{"formula": "TiSnTaSe6", "sg": "P3m1, trigonal", "case": "Pb_{Sn}, 1-in-4 replacement", "xc": "HSEsol", "density of states N(E) averaged over approximately EF ± 0.4 eV [states/eV per atom]": 0.243}